First-principles data

With HSE06, we obtain for interstitial H near the interface of nitrided SiO2 on the polar faces of 4H-SiC (1.5 Å into the amorphous SiO2 from interface 1, the Si face, (0001), of 4H-SiC against nitrided SiO2, bonded to 1 C at charge +2, bonded to 1 C at charge -1) (remark: one site in one model; shallow levels aren't counted; includes a wider rearrangement of the stack) a stable charge state in the p-type limit (E_F at the top of the 4H-SiC valence band) of 1 e and a lowest-formation-energy charge state at the 4H-SiC conduction band minimum of -1 e. Calculations on the reaction C5H13O2Si* → C3H7* + C2H6O2Si* at a full inhibitor layer of trimethoxy(propyl)silane (bound by Si(nPr)(OMe)3 → SiC5H13O2* + CH2O* + ½ H2; 2.0 per nm²) on bare molybdenum(110) (surface cell area 1.54 nm²) with transition-state theory on rev-vdW-DF2//r2SCAN+rVV10 (remark: r2SCAN+rVV10 missed its lab check on layers' densities and losses; a higher saddle may lie on the way; other bonds change too; the products may lie far above their lowest places) yield a log10(k_rev/s⁻¹) at 250 °C of 8.1. Calculations on a lone rhodium adatom at an A step on Rh(111) whose edge has manganese in every second site with transition-state theory on r2SCAN+rVV10 with PBEsol's prefactor (remark: this method missed its lab check on barriers; the adatom is metastable, as it's lower once it enters or rearranges the surface; the added element's arrangement is assumed; the prefactor is assumed, and may be tenfold off) yield a single-path rate of adatom descent at the step via the hopping mechanism at 25 °C of 0.00056 s⁻¹, a single-path rate of adatom descent at the step via the hopping mechanism at 100 °C of 0.76 s⁻¹, a single-path rate of adatom descent at the step via the hopping mechanism at 250 °C of 2800 s⁻¹ and a single-path rate of adatom descent at the step via the hopping mechanism at 400 °C of 270000 s⁻¹. With r2SCAN+rVV10, we obtain for the reaction Si-CH3 + H2O → Si-OH + CH4 of one molecule with one Si-CH3 bond in organosilica glass (SiCOH) with Si:CH3 = 3:1 (model composition Si30C10O55H30) (at one 1.83 Å bond picked as typical, with the attacked Si bonded to O at 1.61, O at 1.63, O at 1.65 and C at 1.83 Å, and the leaving C to 3 H and 1 Si at angles of 110°, 111° and 112° to the bond, with the molecule beside it, before it reacts) (remark: the glass is a bond-switching model) a QTAIM charge of the attacked Si center of 3.14 e, a Bader charge q(C) of the leaving atom of -0.82 e, a Bader charge q of the O from the incoming molecule of -1.23 e and a q_Bader(transferred H) of 0.61 e. Calculations on a substitutional cobalt impurity at the hafnium site in ordered Hf0.5Zr0.5O2 (space group Pc, No. 7) (total magnetic moment 3 μB for q = -2 and 2 μB for q = -3) with HISS (remark: a lower electronic state was found; such values missed their lab check) yield a vertical excitation energy from the defect level to the CBM, initial charge state -3 of 1.50 eV. With LAK with a full core hole on r2SCAN geometries, we obtain for an O atom (of a hydroxyl; neighbours Zn at 2.04 Å (which has 4 O), In at 2.14 Å (6 O), Ga at 2.18 Å (5 O); H at 1.022 Å; 1.02 Å from the defect) at interstitial H (charge +1; as a hydroxyl; nearest metals Zn at 2.4 Å, Ga at 2.5 Å, In at 2.6 Å, In at 2.7 Å and In at 2.7 Å) in amorphous In-Ga-Zn-O (In:Ga:Zn = 2:1:1) (remark: such values missed their lab check; a learned potential made the glass) an O K-edge NEXAFS onset shift referenced to the same atom without the defect of 1.83 eV and an O K-edge NEXAFS centroid shift referenced to the same atom without the defect of 0.94 eV. With r2SCAN+rVV10, we obtain for a wurtzite AlN(0001) thin film sandwiched between TiN(110) electrodes under short-circuit conditions (8 cation layers thick, rock-salt TiN strained to match the film, abrupt interfaces, single domain) (remark: not checked against measurements; the electrode is strained by up to 6.0%) a zero-field P_z of the mid-film structure (layered hexagonal reference) of 130.9 μC cm⁻², a mid-film electric displacement of 127.3 μC cm⁻² and an out-of-plane strain at the film centre with respect to bulk constrained to the same in-plane lattice of -0.4 %. Calculations on a Cl atom (bonded to Si, and to Ti of the surface; Cl-Si 2.39 Å, Cl-surface Ti 2.50 Å; one of 2 alike) of intact adsorbed Si(nPr)Cl3 on bare TiN(100) (coverage 0.86 per nm²) with r2SCAN+rVV10 (remark: at best metastable, as a reacted form is lower; a bond of the surface opens) yield a vertical distance above the highest heavy atom of the adsorbate-free surface of 2.4 Å. With LAK on r2SCAN geometries, we obtain for an In atom (bonded to 5 O; 2.85 Å from the defect) at interstitial H (charge +1; as a hydroxyl; nearest metals Zn at 2.4 Å, Zn at 2.5 Å, Zn at 2.6 Å, In at 2.7 Å and Zn at 2.8 Å) in amorphous In-Zn-O with In:Zn = 1:3 (remark: such values missed their lab check, which had only other elements; a learned potential made the glass; includes a lasting rearrangement of the glass) a QCC C_Q for In-115 of -241 MHz. With r2SCAN+rVV10, we obtain for a 2-atom Rh cluster adsorbed on F-passivated Si(100)-2×1, one F bonded to every dimer atom (best structure found, including reacted configurations) (remark: an atom lies within the surface; it reacts with the surface, and a lower structure may well be missing) a d_min(Rh-Rh) in the cluster of 3.25 Å, a nearest-neighbor distance to a surface Si atom of 2.25 Å, a total Bader charge of the cluster of -1.67 e, a μ_spin(cluster), Hirshfeld of 0.0 μ_B and a cluster adhesion energy referenced to the unrelaxed gas-phase cluster in its supported shape (positive means bound) of 9.22 eV. Calculations on the reaction Hf(NMe2)4 → HfC8H24N4(H)* (in which the surface's O-H bond parts, with what it took from the surface in brackets; Hf(NMe2)4 = tetrakis(dimethylamido)hafnium) at a full inhibitor layer of 3-hexyne (bound by hexyne + H* → C6H11*; 2.5 per nm²) on amorphous HfO2 film surface with an areal OH density of 6.7/nm² (cell footprint 1.19 nm², gas pressure set to 10 Pa) with transition-state theory on rev-vdW-DF2//r2SCAN+rVV10 (remark: not checked against measurements; one patch of a glass that a learned potential made; with estimated vibrations) yield a log10 of the rate constant from the adsorbed state in s⁻¹ at 250 °C of -0.2. With PBEsol + non-self-consistent spin-orbit coupling on rescaled r2SCAN geometries, we obtain for a free-standing 1.07 nm diameter [100] nanowire of Au (space group Fm-3m) (21 atoms per repeat, 300 K, current along the wire) (remark: not checked against measurements) a ballistic conductance G with a rigid -0.2 eV shift of the Fermi level of 9.87 G₀, a ballistic conductance G with a rigid -0.1 eV shift of the Fermi level of 9.69 G₀, a ballistic conductance G with a rigid +0.1 eV shift of the Fermi level of 8.52 G₀ and a ballistic conductance G with a rigid +0.2 eV shift of the Fermi level of 10.1 G₀.